Calculated properties

compound	case	theory	remark	migration barrier for a neighbouring Zr atom jumping into the vacancy [eV]
missing Zr atom in amorphous Zr₄₁Si₁₁N₄₈	averaged over sites	r2SCAN meta-GGA	not checked against measurements; a learned potential made the glass; sites were chosen for an easy hop of the host's atom	1.97